formula & case & functional & lattice angle β [deg] & cell volume normalised by the number of cation sites [Å³] \\
\hline
monoclinic P21/c HfO$_{2}$ co-doped with Al (12.5%) and Mo (6.25%) on the cation sublattice & fully relaxed Hf$_{26}$Al$_{4}$Mo$_{2}$O$_{64}$ supercell, one special quasi-random structure & r²SCAN+rVV10 & 98.6 & 33.58 \\
La:HfO$_{2}$, monoclinic P21/c, with 12.5% of the cations replaced by La filling adjacent cation planes one by one perpendicular to the polar-phase a axis, and compensating vacancies on 3.12% of the O sites & Hf$_{28}$La$_{4}$O$_{62}$ periodic cell, no epitaxial constraint, relaxed lattice & r²SCAN+rVV10 & 97.6 & 35.53 \\
monoclinic P21/c HfO$_{2}$ co-doped with Sc (3.12%) and V (3.12%) on the cation sublattice & fully relaxed Hf$_{30}$ScVO$_{64}$ supercell, one special quasi-random structure & r²SCAN+rVV10 & 99.3 & 34.06 \\